DFT results

Formula  Space group  Functional  Mass per unit volume [g/cm³]  avg. NN distance r_NN [Å]  Cell parameter a [Å]  c [Å]  Mean bond length at the Rb site for 12-fold coordination [Å]
Rb2SnClI5  I4mm  GGA-PBEsol  4.381  3.015  8.117  11.04  4.009